{"formula": "hydroxylated (101) face of α-cristobalite SiO2 with 4.9 OH nm⁻² present as single silanols", "case": "band of the Si-O stretch of OH bonded to Si (mixed with the bend of OH bonded to Si; motion of the slab's own bonds; one mode per cell) at the reacting site after the step O-MoOCl3* + H2S → O-MoOCl2(SH)* + HCl (earlier: MoOCl4 binds at O-H and loses Cl as HCl), 1.6 nm² surface cell", "xc": "r2SCAN+rVV10", "remark": "the product may have lower forms", "average length of the stretching bonds [Å]": 1.631, "Cartesian interatomic force constant along the bond [eV/Å²]": 26.0, "proportion of the band due to the named motion [%]": 53}